Calculated properties

Calculations on VSbO5 (P4/nmm) with BEEF-vdW yield a directionally averaged hole effective mass (harmonic mean) of 2.086 m_0.
Calculations on KNaCdSnS4 (I-4, No. 82) with DFT-LDA yield a directionally averaged hole effective mass (harmonic mean) of 0.786 m_0.